First-principles data

| formula | symmetry | system | method | remark | surface formation energy [J/m^2] |
|---|---|---|---|---|---|
| Hg2Zn3Te5 | I-4m2 | (100) surface, 4.4 Å film | r2SCAN | doubtful: it includes the strain energy of another functional's geometry | 0.2 |
| (100)-oriented intermetallic Cu3Al5 surface | C2/m, #12 | t_film = 13.9 Å | PBEsol | - | 1.2 |
| LaPd2GaGe (lanthanum palladium gallium germanide) | P4/nmm, #129 | (100)-oriented surface, t_film = 6.5 Å | PET-OMat-S (machine-learned potential) | - | 1.0 |
| (11-20)-oriented intermetallic Ag4CuIn3 surface | P3m1, #156 | t_film = 6.1 Å | LDA | doubtful: it includes the strain energy of another functional's geometry | 0.9 |
| HfWS4 (hafnium tungsten sulfide) | P21, #4 | (100)-oriented surface, t_film = 16.9 Å | LDA | doubtful: it includes the strain energy of another functional's geometry | 0.7 |
| YTaGe | P4/nmm | (100) surface, 4.0 Å film | r2SCAN | - | 1.8 |
| TiWN2 (titanium tungsten nitride) | P3m1, #156 | (11-20)-oriented surface, t_film = 7.6 Å | HSE06 | doubtful: it includes the strain energy of another functional's geometry | 1.1 |
| (001)-oriented MoSi2O6 surface | C2/c, #15 | t_film = 4.9 Å | PET-MAD-S 1.6 (machine-learned potential) | - | 1.9 |